SiGeCO₂ (C222₁, No. 20)
functional: LDA
electron band mass: 0.55 mₑ

MgSc₄In₂HfO₁₂ (C2, No. 5)
functional: PBE
electron band mass: 0.51 mₑ